Simulation summary

Formula	Case	Theory	Remark	Result
unsupported 2-cation-layer (001) slab cleaved from ferroelectric o-HfO2 (Pca21)	polar c axis, coverage of 2 H2O per 26 Å² on each face	HSE06 on r²SCAN+rVV10 geometries	not checked against measurements	energy of the parent bulk crystal relative to the bulk monoclinic (P21/c) phase 72.4 meV per cation
α-cristobalite SiO2(101) slab terminated by 4.9 single Si–OH groups per nm² of surface	etch step (*O)SiF2(CH3) + HCl(g) → *OH + SiClF2(CH3)(g) (HCl breaking the last Si-O back bond), simulation box with 1.63 nm² in-plane area	HSE06-D3(BJ)//r²SCAN+rVV10 with a CCSD(T) cluster correction	r2SCAN+rVV10 missed its lab check on barriers	E(TS) − E(adsorbed reactants) 1.42 eV; relative TS energy (separated reactants = 0) 1.08 eV; activation energy of the reverse reaction starting from the adsorbed products 0.82 eV; overall energy barrier (largest increase from any state to a subsequent one, including desorption) 1.42 eV